Computed values

[HSE06] Ga₆PSb₅ (P3m1), neutral Sbᵢ, 36-atom supercell, referenced to the pure elements (remark: doubtful: it includes the strain energy of another functional's geometry): defect formation energy = 1.82 eV
[PBEsol] V₃Si₄Ge₂ (C2): formation energy = -0.45 eV/atom
[r2SCAN] Ba₄MgCuGe₄O₁₄ (P-4): net spin moment = 0.04 μB per atom
[r2SCAN] Sc₂PdCu intermetallic (P4/mmm): near-Fermi-level density of states (DOS, window half-width ≈ 0.4 eV) = 0.690 states/eV per atom
[PET-OMAD-S+D3(BJ) (machine-learned potential)] Zn₅CdBe₂S₄Te₄ (Cm): cell volume per atom = 21.9 Å3/atom
[EAM (force field)] CoCu₂ intermetallic (P-6m2), (11-20) surface, film thickness 6.2 Å: surface formation energy = 1.88 J m-2
[rev-vdW-DF2] demicheleite-(Cl) (bismuth sulfide chloride), neutral Biᵢ, periodic cell with 24 atoms: largest displacement of a host atom = 1.642 Å
[PBEsol] Ru₂IrO₆ (ruthenium iridium oxide), (0001)-oriented film, parent-cubic {111} orientation, with a thickness of about 8 Å: lattice parameter a = 3.426 Å, average nearest-neighbour interatomic distance = 2.075 Å, thickness d from the bottommost to the topmost atom = 6.866 Å